Relaxed structures from a DFT study of an O vacancy near the interface of orthorhombic HfO2(100) on amorphous SiO2

They can include metastable forms and reference structures, such as a clean host or a free molecule. Learned potentials proposed many of the starting structures, and made any amorphous part.

A reaction's end (HHf50O173Si37, charge +1), relaxed in r2SCAN:
261
Lattice="11.2608 0 0 0.0512 11.2991 0 0 0 25.829" pbc="T T T"
O 11.157 10.22 0.019
O 6.712 1.062 0.096
O 2.854 6.013 0.103
O 4.913 7.658 0.215
O 9.267 1.873 0.257
O 0.338 6.749 0.286
O 7.224 8.839 0.29
O 4.854 4.133 0.416
O 2.442 10.921 0.381
Hf 2.402 1.829 0.935
Hf 9.068 4.086 0.925
Hf 1.081 4.948 0.94
Hf 3.531 9.295 1.087
Hf 4.593 5.877 1.248
Hf 11.243 8.559 1.157
Hf 6.799 10.696 1.244
Hf 5.878 2.771 1.323
Hf 10.419 0.597 1.419
Hf 8.19 7.356 1.389
O 8.749 10.683 1.747
O 4.224 1.573 1.778
O 10.859 3.668 1.831
O 6.532 6.165 1.861
O 1.839 8.4 1.887
O 0.939 1.071 2.447
O 7.664 3.301 2.395
O 2.013 3.37 2.44
O 5.326 10.035 2.404
O 9.891 7.88 2.533
O 3.205 5.545 2.63
O 8.846 5.566 2.571
O 4.143 7.864 2.649
O 6.466 1.003 2.707
O 10.992 10.169 2.663
O 0.711 6.086 2.941
O 5.287 3.947 3.041
O 7.484 8.576 3.017
O 3.014 10.651 3.02
O 9.757 1.601 3.107
Hf 4.594 0.493 3.591
Hf 0.257 2.819 3.598
Hf 7.015 5.073 3.622
Hf 2.405 7.274 3.6
Hf 9.231 9.634 3.693
Hf 7.915 1.789 4.001
Hf 3.417 4.034 3.996
Hf 10.254 6.255 4.002
Hf 5.63 8.534 3.955
Hf 1.252 10.814 3.966
O 3.468 1.932 4.46
O 10.29 4.193 4.521
O 5.789 6.465 4.483
O 1.243 8.722 4.505
O 8.054 11.029 4.522
O 0.495 1.262 5.018
O 7.264 3.534 5.046
O 9.524 8.05 5.043
O 5.035 10.294 5.017
O 2.731 5.778 5.103
O 1.659 3.513 5.224
O 8.421 5.783 5.211
O 10.661 10.314 5.247
O 6.136 1.274 5.301
O 3.918 8.026 5.254
O 4.641 4.22 5.731
O 0.157 6.479 5.733
O 6.906 8.763 5.702
O 2.437 11.015 5.728
O 9.109 1.993 5.763
Hf 0.061 8.572 6.249
Hf 2.284 1.766 6.26
Hf 9.055 4.048 6.274
Hf 4.547 6.294 6.26
Hf 6.811 10.829 6.262
Hf 10.309 0.599 6.588
Hf 5.828 2.843 6.643
Hf 1.345 5.086 6.646
Hf 8.077 7.373 6.583
Hf 3.626 9.611 6.602
O 6.386 6.178 7.126
O 1.896 8.482 7.142
O 4.095 1.717 7.19
O 10.874 3.932 7.182
O 8.626 10.752 7.163
O 0.812 1.107 7.595
O 9.85 7.904 7.639
O 5.381 10.177 7.646
O 7.596 3.407 7.715
O 3.133 5.608 7.685
O 8.746 5.634 7.848
O 10.989 10.143 7.806
O 1.96 3.349 7.934
O 4.25 7.915 7.863
O 6.485 1.131 7.95
O 9.717 1.713 8.433
O 5.235 3.91 8.438
O 0.749 6.208 8.366
O 7.485 8.489 8.358
O 3.051 10.745 8.381
Hf 4.705 0.612 8.938
Hf 0.154 2.834 8.924
Hf 6.916 5.177 8.904
Hf 2.481 7.367 8.862
Hf 9.171 9.678 8.861
Hf 1.199 10.765 9.13
Hf 10.157 6.375 9.185
Hf 7.873 1.898 9.334
Hf 3.417 3.983 9.313
Hf 5.665 8.646 9.284
O 5.646 6.539 9.705
O 1.207 8.704 9.674
O 10.316 4.31 9.893
O 8.2 11.192 9.932
O 3.481 1.919 9.97
O 0.59 1.187 10.123
O 9.562 8.108 10.239
O 5.119 10.404 10.245
O 2.679 5.761 10.254
O 10.644 10.319 10.336
O 7.262 3.688 10.426
O 8.372 5.925 10.407
O 6.132 1.437 10.607
O 1.573 3.481 10.636
O 3.841 8.127 10.555
O 6.951 8.896 10.973
O 4.593 4.26 11.057
O 11.257 6.494 11.082
O 2.252 10.798 11.131
O 9.104 2.19 11.152
Hf 4.425 6.339 11.433
Hf 0.114 8.627 11.424
Hf 2.149 1.523 11.514
Hf 9.011 4.235 11.518
Hf 9.969 0.417 11.649
Hf 6.699 10.915 11.646
Hf 1.206 5.13 11.788
Hf 8.186 7.519 11.835
Hf 5.895 3.038 12.102
O 6.34 6.305 12.163
Hf 3.321 9.451 12.289
O 1.776 8.221 12.358
O 8.447 11.025 12.543
O 0.292 1.483 12.656
O 10.779 3.953 12.693
O 2.86 5.825 12.816
O 9.866 8.141 12.896
O 10.975 10.29 12.894
O 3.472 1.087 12.957
O 8.763 5.786 12.997
O 6.08 1.261 13.119
O 5.126 10.359 13.06
O 7.474 3.769 13.236
O 4.561 7.64 13.211
O 1.857 3.369 13.335
O 7.247 8.219 13.547
Si 0.268 2.804 13.601
O 4.56 3.513 13.58
Si 6.069 7.163 13.584
Si 4.77 0.521 13.769
O 0.758 5.945 13.942
Si 10.281 9.301 13.983
Si 7.808 5.12 14.158
H 0.064 6.581 14.163
O 2.679 9.921 14.154
Si 3.189 3.579 14.383
Si 2.35 6.233 14.352
O 6.465 5.954 14.632
O 0.278 8.702 14.815
O 9.135 9.685 15.048
O 2.933 4.977 15.173
O 2.525 7.543 15.237
Si 1.839 9.034 15.189
O 4.753 0.691 15.397
O 2.903 2.415 15.463
O 8.722 5.005 15.488
Si 11.119 1.997 15.813
O 0.307 0.437 15.853
O 9.536 1.99 16.198
Si 4.128 1.866 16.363
O 9.399 7.447 16.381
O 5.105 3.168 16.542
Si 9.103 9.045 16.554
Si 9.376 5.869 16.717
O 1.705 9.699 16.676
O 0.662 2.905 16.896
O 10.851 5.251 16.983
Si 0.453 10.656 17.087
O 7.67 9.234 17.322
O 10.329 9.806 17.315
O 7.53 3.113 17.357
Si 8.851 2.274 17.65
Si 6.067 3.597 17.778
O 3.658 1.448 17.861
Si 11.209 3.954 17.912
O 8.644 5.609 18.111
O 6.107 5.174 18.177
O 0.623 0.237 18.434
O 8.48 0.915 18.431
O 9.909 3.166 18.497
Si 7.023 8.987 18.819
Si 7.344 5.875 19.008
O 5.587 2.729 19.053
O 5.417 9.067 19.143
O 0.862 4.369 19.156
O 7.336 7.462 19.216
Si 4.247 1.867 19.337
O 1.354 6.924 19.604
O 0.714 9.434 19.826
O 7.725 10.083 19.776
Si 8.512 0.159 19.864
Si 0.346 10.987 19.931
O 4.656 0.521 20.098
Si 1.242 5.454 20.275
O 10.061 11.125 20.292
O 3.318 2.693 20.394
O 7.495 5.176 20.447
Si 1.56 8.263 20.495
O 3.111 8.719 20.499
Si 4.718 8.793 20.604
O 2.683 5.14 20.905
O 7.94 1.128 21.008
O 1.105 0.468 21.072
O 5.126 4.382 21.195
O 5.263 7.441 21.316
Si 3.61 3.944 21.424
O 0.207 5.525 21.532
Si 4.723 0.189 21.687
Si 6.614 4.683 21.708
O 5.15 9.929 21.681
O 0.906 7.999 21.964
Si 7.277 1.741 22.323
O 7.28 3.343 22.284
O 3.321 0.419 22.402
Si 1.746 0.668 22.53
O 5.79 1.127 22.453
Si 0.406 6.635 22.716
O 6.499 5.8 22.875
Si 5.475 7.054 22.878
O 3.408 3.715 23.024
O 1.446 2.147 23.119
O 4.072 6.748 23.604
O 10.323 6.702 23.612
O 1.241 10.896 23.628
O 8.111 1.395 23.683
O 1.598 6.289 23.739
O 6.178 8.254 23.734
Si 2.55 2.863 24.11
Si 2.791 6.983 24.601
O 3.349 1.755 24.954
O 2.617 8.498 25.145
Si 7.909 1.899 25.19
Si 10.136 6.405 25.213
Si 5.857 8.692 25.233
Si 1.144 11.062 25.216
O 1.879 3.574 25.471
O 10.634 4.759 25.487
O 7.417 3.396 25.573
O 5.184 10.113 25.623
O 0.588 1.231 25.745
O 8.592 5.861 25.79
O 9.634 7.953 25.807

A reaction's end (HHf50O173Si37, charge +1), relaxed in r2SCAN:
261
Lattice="11.2608 0 0 0.0512 11.2991 0 0 0 25.829" pbc="T T T"
O 11.154 10.214 0.011
O 6.709 1.06 0.102
O 2.861 6.007 0.09
O 4.921 7.651 0.217
O 9.267 1.878 0.268
O 0.351 6.754 0.268
O 7.231 8.844 0.291
O 4.857 4.137 0.403
O 2.438 10.917 0.373
Hf 2.39 1.826 0.945
Hf 9.066 4.089 0.931
Hf 1.088 4.959 0.961
Hf 3.53 9.293 1.084
Hf 11.237 8.556 1.155
Hf 5.868 2.774 1.323
Hf 4.59 5.871 1.258
Hf 6.792 10.695 1.253
Hf 10.413 0.595 1.424
Hf 8.185 7.353 1.384
O 8.742 10.69 1.747
O 4.214 1.579 1.778
O 10.857 3.674 1.835
O 6.531 6.168 1.857
O 1.837 8.399 1.871
O 0.928 1.07 2.445
O 7.65 3.302 2.394
O 2.002 3.362 2.447
O 5.308 10.033 2.398
O 9.878 7.882 2.526
O 3.165 5.54 2.609
O 8.839 5.565 2.567
O 4.135 7.855 2.644
O 6.451 1.002 2.711
O 10.984 10.167 2.658
O 0.692 6.095 2.93
O 5.267 3.971 3.025
O 7.472 8.585 3.006
O 3.001 10.654 3.015
O 9.747 1.605 3.107
Hf 4.578 0.495 3.595
Hf 0.242 2.82 3.606
Hf 7.006 5.076 3.624
Hf 2.396 7.278 3.599
Hf 9.22 9.637 3.694
Hf 7.901 1.791 4.008
Hf 3.401 4.037 3.997
Hf 10.24 6.259 4.005
Hf 5.62 8.535 3.954
Hf 1.24 10.815 3.968
O 3.459 1.939 4.459
O 10.279 4.198 4.522
O 5.776 6.468 4.477
O 1.228 8.724 4.495
O 8.042 11.031 4.52
O 0.481 1.264 5.018
O 7.248 3.537 5.043
O 9.51 8.052 5.036
O 5.022 10.296 5.012
O 2.718 5.78 5.092
O 1.647 3.514 5.229
O 8.408 5.786 5.205
O 3.902 8.029 5.245
O 10.648 10.318 5.245
O 6.125 1.277 5.308
O 4.626 4.223 5.728
O 0.148 6.483 5.726
O 6.892 8.766 5.694
O 2.426 11.02 5.722
O 9.097 1.998 5.762
Hf 0.048 8.575 6.249
Hf 2.267 1.768 6.266
Hf 9.038 4.051 6.279
Hf 4.526 6.298 6.262
Hf 6.795 10.831 6.265
Hf 10.297 0.605 6.595
Hf 8.058 7.374 6.582
Hf 3.61 9.613 6.6
Hf 5.803 2.848 6.654
Hf 1.327 5.089 6.652
O 6.366 6.179 7.118
O 1.881 8.489 7.134
O 4.078 1.716 7.188
O 10.858 3.936 7.184
O 8.61 10.764 7.163
O 0.798 1.113 7.596
O 9.833 7.908 7.628
O 5.363 10.181 7.642
O 7.573 3.408 7.716
O 3.112 5.615 7.681
O 8.721 5.636 7.837
O 10.974 10.147 7.802
O 4.235 7.917 7.852
O 6.466 1.132 7.961
O 1.942 3.358 7.955
O 7.466 8.496 8.345
O 9.701 1.719 8.435
O 5.201 3.912 8.45
O 0.729 6.213 8.357
O 3.035 10.75 8.376
Hf 4.683 0.617 8.941
Hf 0.138 2.847 8.944
Hf 6.887 5.18 8.903
Hf 2.466 7.37 8.866
Hf 9.159 9.678 8.855
Hf 1.186 10.764 9.137
Hf 10.136 6.374 9.178
Hf 7.858 1.902 9.338
Hf 5.645 8.648 9.28
Hf 3.377 3.999 9.351
O 5.629 6.543 9.698
O 1.186 8.707 9.664
O 10.268 4.306 9.878
O 8.203 11.197 9.95
O 3.465 1.923 9.981
O 0.571 1.192 10.122
O 9.529 8.111 10.221
O 5.107 10.412 10.239
O 2.668 5.784 10.264
O 10.629 10.311 10.328
O 7.231 3.689 10.43
O 8.342 5.926 10.396
O 3.825 8.144 10.535
O 6.117 1.437 10.62
O 1.552 3.495 10.69
O 11.217 6.507 11.043
O 6.931 8.903 10.966
O 4.573 4.256 11.089
O 2.239 10.804 11.124
O 9.076 2.189 11.152
Hf 4.392 6.359 11.439
Hf 0.088 8.611 11.42
Hf 2.123 1.537 11.508
Hf 8.98 4.238 11.509
Hf 9.922 0.398 11.633
Hf 6.675 10.911 11.651
Hf 8.164 7.518 11.825
Hf 1.163 5.216 11.893
Hf 5.867 3.038 12.101
O 6.31 6.316 12.164
O 1.767 8.194 12.324
Hf 3.298 9.443 12.29
O 8.412 11.04 12.566
O 0.249 1.451 12.654
O 10.726 3.92 12.685
O 2.943 5.782 12.852
O 9.823 8.152 12.87
O 10.941 10.28 12.886
O 3.423 1.086 12.984
O 8.721 5.784 12.987
O 6.053 1.266 13.13
O 5.1 10.372 13.06
O 7.426 3.773 13.246
O 4.552 7.706 13.171
O 1.837 3.281 13.385
O 7.23 8.238 13.538
Si 0.235 2.79 13.55
Si 6.041 7.195 13.57
O 4.536 3.452 13.654
Si 4.737 0.531 13.757
O 0.735 5.869 13.807
Si 10.259 9.277 13.973
Si 7.76 5.137 14.143
O 2.657 9.898 14.157
Si 2.213 6.184 14.329
Si 3.153 3.6 14.402
O 6.427 5.985 14.628
O 0.246 8.754 14.846
O 9.111 9.665 15.05
O 2.838 4.958 15.217
O 2.472 7.498 15.213
Si 1.82 8.991 15.179
O 4.705 0.714 15.393
O 8.653 4.992 15.494
O 2.87 2.499 15.627
Si 11.048 1.905 15.702
O 0.3 0.396 15.845
O 9.537 1.995 16.225
Si 4.178 1.874 16.4
O 9.394 7.425 16.41
H 1.703 2.865 16.521
Si 9.101 9.024 16.548
O 5.186 3.143 16.569
Si 9.37 5.843 16.681
O 1.719 9.67 16.681
O 0.725 2.855 16.852
O 10.849 5.167 16.905
Si 0.458 10.601 17.088
O 7.675 9.232 17.33
O 10.324 9.784 17.325
O 7.595 3.104 17.458
Si 8.89 2.231 17.706
Si 6.116 3.589 17.822
O 3.679 1.474 17.897
Si 11.229 3.981 17.923
O 8.722 5.561 18.128
O 6.166 5.168 18.193
O 0.617 0.234 18.413
O 8.537 0.871 18.467
O 10.032 3.078 18.501
Si 7.057 8.961 18.829
Si 7.415 5.854 19.02
O 5.618 2.726 19.091
O 0.944 4.388 19.103
O 7.406 7.441 19.212
O 5.455 9.034 19.163
Si 4.281 1.864 19.379
O 1.4 6.925 19.588
O 0.794 9.444 19.796
O 7.763 10.044 19.801
Si 8.555 0.11 19.905
Si 0.389 10.985 19.926
O 4.679 0.504 20.114
Si 1.298 5.463 20.269
O 10.108 11.082 20.322
O 3.349 2.69 20.428
O 7.545 5.156 20.461
Si 1.599 8.26 20.493
O 3.154 8.689 20.533
Si 4.761 8.768 20.627
O 2.734 5.137 20.892
O 7.979 1.092 21.032
O 1.149 0.482 21.055
O 5.165 4.375 21.218
O 5.317 7.419 21.329
Si 3.648 3.946 21.454
O 0.244 5.512 21.505
Si 4.746 0.17 21.706
Si 6.659 4.669 21.725
O 5.187 9.914 21.695
O 0.895 7.994 21.936
Si 7.305 1.72 22.34
O 7.322 3.321 22.28
O 3.341 0.398 22.412
Si 1.767 0.671 22.532
O 5.812 1.12 22.456
Si 0.42 6.626 22.703
O 6.548 5.785 22.891
Si 5.513 7.033 22.897
O 3.424 3.73 23.046
O 1.473 2.156 23.107
O 4.103 6.723 23.601
O 10.338 6.677 23.597
O 1.238 10.905 23.619
O 8.126 1.375 23.702
O 1.627 6.294 23.707
O 6.201 8.242 23.745
Si 2.558 2.869 24.126
Si 2.813 6.977 24.592
O 3.35 1.751 24.959
O 2.643 8.495 25.121
Si 7.911 1.895 25.204
Si 10.143 6.398 25.209
Si 5.863 8.688 25.241
Si 1.138 11.062 25.212
O 1.879 3.573 25.481
O 10.639 4.759 25.495
O 7.417 3.395 25.568
O 5.186 10.11 25.617
O 0.582 1.229 25.74
O 8.594 5.858 25.782
O 9.637 7.945 25.794

A reaction's end (HHf50O173Si37, charge +1), relaxed in r2SCAN:
261
Lattice="11.2608 0 0 0.0512 11.2991 0 0 0 25.829" pbc="T T T"
O 11.153 10.223 0.022
O 6.709 1.063 0.1
O 2.845 6.014 0.109
O 4.91 7.66 0.216
O 9.264 1.878 0.265
O 0.332 6.753 0.283
O 7.221 8.843 0.286
O 4.85 4.135 0.412
O 2.438 10.923 0.381
Hf 2.397 1.833 0.933
Hf 9.063 4.089 0.925
Hf 1.075 4.951 0.938
Hf 3.527 9.294 1.079
Hf 4.59 5.877 1.248
Hf 11.236 8.561 1.157
Hf 6.795 10.696 1.245
Hf 5.874 2.773 1.322
Hf 10.415 0.601 1.422
Hf 8.184 7.361 1.385
O 8.745 10.69 1.748
O 4.218 1.578 1.777
O 10.854 3.671 1.832
O 6.529 6.17 1.858
O 1.834 8.406 1.881
O 0.934 1.075 2.45
O 7.659 3.304 2.394
O 2.008 3.375 2.437
O 5.314 10.042 2.399
O 9.882 7.885 2.529
O 3.201 5.55 2.629
O 8.842 5.569 2.566
O 4.136 7.87 2.643
O 6.461 1.005 2.711
O 10.986 10.174 2.669
O 0.705 6.092 2.933
O 5.282 3.954 3.036
O 7.477 8.592 3.008
O 3.006 10.658 3.027
O 9.753 1.606 3.111
Hf 4.584 0.499 3.59
Hf 0.253 2.822 3.599
Hf 7.012 5.077 3.618
Hf 2.399 7.283 3.594
Hf 9.225 9.64 3.695
Hf 5.621 8.545 3.948
Hf 7.91 1.793 4.004
Hf 3.412 4.039 3.992
Hf 10.249 6.262 3.996
Hf 1.245 10.821 3.972
O 3.465 1.94 4.463
O 10.287 4.199 4.518
O 5.785 6.476 4.474
O 1.233 8.728 4.499
O 8.055 11.035 4.529
O 0.488 1.27 5.026
O 7.261 3.539 5.042
O 9.519 8.055 5.032
O 5.03 10.304 5.017
O 2.727 5.786 5.097
O 1.656 3.519 5.221
O 8.416 5.79 5.199
O 3.91 8.038 5.243
O 6.138 1.28 5.309
O 10.66 10.319 5.269
O 4.638 4.228 5.724
O 0.156 6.487 5.723
O 6.9 8.776 5.692
O 2.43 11.025 5.732
O 9.108 1.998 5.766
Hf 4.545 6.306 6.246
Hf 2.276 1.775 6.264
Hf 9.052 4.053 6.265
Hf 0.06 8.574 6.252
Hf 6.811 10.836 6.264
Hf 10.305 0.608 6.608
Hf 5.815 2.852 6.643
Hf 1.345 5.095 6.638
Hf 8.07 7.383 6.567
Hf 3.619 9.623 6.596
O 6.379 6.189 7.112
O 1.897 8.491 7.129
O 4.091 1.716 7.188
O 10.872 3.953 7.181
O 8.621 10.765 7.179
O 0.814 1.114 7.61
O 9.844 7.907 7.614
O 5.371 10.193 7.648
O 7.584 3.415 7.706
O 3.135 5.62 7.678
O 8.724 5.637 7.823
O 4.257 7.926 7.842
O 1.963 3.364 7.934
O 10.974 10.157 7.857
O 6.482 1.137 7.962
O 0.754 6.221 8.349
O 7.483 8.514 8.336
O 9.717 1.736 8.434
O 5.221 3.919 8.437
O 3.042 10.752 8.394
Hf 2.503 7.365 8.845
Hf 4.697 0.627 8.942
Hf 0.162 2.855 8.932
Hf 6.894 5.191 8.896
Hf 9.167 9.679 8.879
Hf 10.149 6.345 9.136
Hf 1.2 10.779 9.166
Hf 7.867 1.935 9.319
Hf 3.4 4.012 9.336
Hf 5.659 8.67 9.268
O 1.223 8.705 9.647
O 5.65 6.571 9.686
O 10.273 4.301 9.86
O 3.483 1.935 9.978
O 8.271 11.236 9.965
O 0.563 1.204 10.142
O 9.568 8.077 10.18
O 2.693 5.793 10.257
O 5.128 10.427 10.255
O 7.259 3.708 10.416
O 8.359 5.936 10.388
O 3.843 8.165 10.537
O 10.669 10.274 10.451
O 6.147 1.449 10.609
O 1.573 3.502 10.653
O 6.988 8.944 10.923
O 11.244 6.469 11.033
O 9.076 2.217 11.15
O 4.613 4.281 11.055
O 2.243 10.824 11.146
Hf 4.416 6.374 11.433
Hf 0.15 8.498 11.357
Hf 2.15 1.576 11.517
Hf 9.007 4.271 11.516
Hf 9.916 0.47 11.611
Hf 6.705 10.939 11.652
Hf 8.177 7.545 11.787
Hf 1.21 5.179 11.908
Hf 5.9 3.065 12.101
O 6.341 6.357 12.144
O 1.79 8.219 12.33
Hf 3.335 9.474 12.293
O 8.466 11.033 12.564
O 0.278 1.464 12.667
O 10.752 3.913 12.676
O 2.972 5.808 12.834
O 9.836 8.348 12.786
O 3.471 1.066 12.956
O 8.777 5.856 12.983
O 6.098 1.277 13.114
O 5.135 10.378 13.067
O 7.474 3.837 13.218
O 4.581 7.735 13.166
O 10.97 10.463 13.174
O 1.871 3.297 13.314
O 7.26 8.281 13.495
Si 0.26 2.805 13.605
O 4.559 3.473 13.586
Si 6.076 7.232 13.556
H 0.466 10.89 13.609
Si 4.785 0.545 13.767
O 0.776 5.857 13.808
Si 7.82 5.188 14.145
Si 10.227 9.243 14.071
O 2.574 9.911 14.139
Si 2.259 6.151 14.338
Si 3.184 3.549 14.389
O 6.479 6.033 14.612
O 0.244 8.673 14.841
O 9.071 9.622 15.105
O 2.903 4.926 15.187
O 2.514 7.484 15.201
Si 1.821 8.952 15.194
O 4.776 0.688 15.395
O 2.903 2.373 15.464
O 8.707 5.03 15.484
O 0.333 0.402 15.831
Si 11.129 1.97 15.821
O 9.546 1.933 16.207
Si 4.135 1.851 16.368
O 9.415 7.435 16.463
O 5.098 3.162 16.55
Si 9.094 9.018 16.626
Si 9.392 5.845 16.728
O 1.702 9.64 16.677
O 0.666 2.855 16.922
O 10.85 5.194 16.991
Si 0.473 10.625 17.085
O 7.534 3.09 17.332
O 10.33 9.812 17.33
O 7.664 9.222 17.381
Si 8.84 2.234 17.648
Si 6.076 3.579 17.776
O 3.678 1.419 17.867
Si 11.2 3.907 17.929
O 8.655 5.572 18.123
O 6.121 5.153 18.188
O 0.657 0.215 18.423
O 8.435 0.884 18.432
O 9.9 3.112 18.506
Si 7.02 8.96 18.873
Si 7.359 5.846 19.022
O 5.608 2.706 19.053
O 0.842 4.325 19.179
O 5.413 9.04 19.173
Si 4.266 1.848 19.34
O 7.345 7.433 19.251
O 1.319 6.895 19.602
O 0.703 9.416 19.819
O 7.721 10.06 19.83
Si 8.503 0.143 19.873
Si 0.352 10.974 19.919
O 4.674 0.505 20.11
Si 1.226 5.426 20.281
O 10.066 11.127 20.261
O 3.33 2.679 20.386
O 7.506 5.141 20.461
Si 1.538 8.236 20.487
O 3.092 8.678 20.49
Si 4.695 8.763 20.621
O 2.677 5.125 20.896
O 7.954 1.121 21.02
O 1.104 0.45 21.069
O 5.123 4.379 21.192
O 5.25 7.415 21.328
Si 3.608 3.933 21.416
O 0.203 5.498 21.547
Si 4.718 0.17 21.699
Si 6.61 4.662 21.717
O 5.103 9.901 21.704
O 0.885 7.983 21.957
Si 7.279 1.717 22.336
O 7.256 3.319 22.303
O 3.317 0.437 22.402
Si 1.739 0.666 22.528
O 5.804 1.079 22.472
Si 0.397 6.621 22.718
O 6.5 5.781 22.883
Si 5.473 7.033 22.889
O 3.402 3.704 23.015
O 1.432 2.145 23.116
O 4.073 6.727 23.618
O 10.314 6.696 23.611
O 1.239 10.895 23.629
O 8.12 1.382 23.695
O 1.594 6.287 23.74
O 6.176 8.239 23.735
Si 2.539 2.861 24.105
Si 2.786 6.978 24.603
O 3.338 1.754 24.951
O 2.618 8.497 25.138
Si 7.909 1.897 25.195
Si 10.128 6.407 25.213
Si 5.854 8.691 25.231
Si 1.139 11.065 25.217
O 1.872 3.576 25.466
O 10.628 4.761 25.488
O 7.414 3.396 25.572
O 5.181 10.114 25.616
O 0.583 1.233 25.746
O 8.585 5.864 25.789
O 9.628 7.957 25.803
